First-principles data

Within LDA, CaLaPdAu in F-43m is found to have an enthalpy of formation of -0.75 eV/atom.
Nb2Ta2W in #107 was studied in WC (remark: doubtful: it includes the strain energy of another functional's geometry), where its enthalpy of formation equals -0.03 eV/atom.
BaSe4Tl2 in #66 was studied in GGA-PBEsol, where its enthalpy of formation equals -0.74 eV/atom.
LiTe2V in #194 was studied in MS-B86bl, where its enthalpy of formation equals -0.54 eV/atom.
F2SeSr2 in #139 was studied in r²SCAN, where its enthalpy of formation equals -3.45 eV/atom.
AsGaMo in #129 was studied in PET-OMat-S (machine-learned potential), where its enthalpy of formation equals -0.19 eV/atom.
Within PET-MAD-S 1.6 (machine-learned potential), CInZr3 in #221 is found to have an enthalpy of formation of -0.70 eV/atom.
Within HSE06, F6KLaPb in #143 is found to have an enthalpy of formation of -3.38 eV/atom.